Simulation summary

At the HSE level, Cr5Al2CN2 (space group R-3m) (spins alternating (11-20) planes) shows a magnetic moment of 0.00 μB per atom.